{"formula": "PrInO3", "sg": "Pnma", "xc": "DFT-r2SCAN", "remark": "4f moments left out", "net magnetic moment [μB/atom]": 0.00}
{"formula": "MAX-phase Hf₂SnN", "xc": "r2SCAN+rVV10", "net magnetic moment [μB/atom]": 0.00}
{"formula": "Ra₄ZrSe₆ (radium zirconium selenide)", "sg": "No. 167", "xc": "r2SCAN+rVV10", "net magnetic moment [μB/atom]": 0.00}
{"formula": "NbAsSe", "sg": "Immm", "xc": "DFT-r2SCAN", "net magnetic moment [μB/atom]": 0.00}
{"formula": "HgI₄ (mercury iodide)", "sg": "No. 115", "xc": "DFT-r2SCAN", "net magnetic moment [μB/atom]": 0.00}
{"formula": "Nd2SbTe3", "sg": "P4mm", "xc": "r2SCAN+rVV10", "remark": "4f moments left out", "net magnetic moment [μB/atom]": 0.00}
{"formula": "vacancy-ordered double perovskite Rb₂TeCl₆", "xc": "r2SCAN+rVV10", "net magnetic moment [μB/atom]": 0.00}
{"formula": "Cs₂HfO₃ (cesium hafnium oxide)", "sg": "No. 63", "xc": "DFT-r2SCAN", "net magnetic moment [μB/atom]": 0.00}
{"formula": "delta′-Ti₂N", "xc": "DFT-PBEsol", "net magnetic moment [μB/atom]": 0.00}
{"formula": "CaIrB (calcium iridium boride)", "sg": "No. 198", "xc": "DFT-r2SCAN", "net magnetic moment [μB/atom]": 0.00}
{"formula": "Rb₂NiCl₆ (rubidium nickel chloride)", "sg": "No. 139", "xc": "r2SCAN+rVV10", "net magnetic moment [μB/atom]": 0.22}
{"formula": "Ba₂HfGeO₆", "sg": "No. 225", "xc": "DFT-r2SCAN", "net magnetic moment [μB/atom]": 0.00}
{"formula": "intermetallic RaAc₃", "sg": "No. 221", "xc": "DFT-PBEsol", "net magnetic moment [μB/atom]": 0.00}
{"formula": "intermetallic ScZr₃Ni₂", "sg": "No. 42", "xc": "DFT-PBEsol", "net magnetic moment [μB/atom]": 0.00}
{"formula": "intermetallic ReTc", "sg": "No. 51", "xc": "DFT-r2SCAN", "net magnetic moment [μB/atom]": 0.00}
{"formula": "PbTa₂V₂O₁₁ (lead tantalum vanadium oxide)", "sg": "No. 166", "xc": "DFT-r2SCAN", "net magnetic moment [μB/atom]": 0.00}
{"formula": "TlSnAs (thallium tin arsenide)", "sg": "No. 156", "xc": "DFT-r2SCAN", "net magnetic moment [μB/atom]": 0.00}
{"formula": "Ti₂Ta₄ZnGe (titanium tantalum zinc germanide)", "sg": "No. 123", "xc": "DFT-r2SCAN", "net magnetic moment [μB/atom]": 0.00}
{"formula": "ordered ZrNI₀.₅Cl₀.₅", "sg": "No. 59", "xc": "r2SCAN+rVV10", "net magnetic moment [μB/atom]": 0.00}
{"formula": "Ba₃CaMoO₇ (barium calcium molybdenum oxide)", "sg": "No. 11", "xc": "DFT-r2SCAN", "net magnetic moment [μB/atom]": 0.00}
{"formula": "fergusonite YNbO₄", "sg": "No. 15", "xc": "DFT-r2SCAN", "net magnetic moment [μB/atom]": 0.00}
{"formula": "YGaBr (yttrium gallium bromide)", "sg": "No. 164", "xc": "r2SCAN+rVV10", "net magnetic moment [μB/atom]": 0.00}
{"formula": "SrCd₂Br₃Cl₃", "sg": "No. 157", "xc": "r2SCAN+D3", "net magnetic moment [μB/atom]": 0.00}
{"formula": "intermetallic ZrTaRu₂", "sg": "No. 225", "xc": "DFT-r2SCAN", "remark": "the magnetic order is undecided", "net magnetic moment [μB/atom]": 0.08}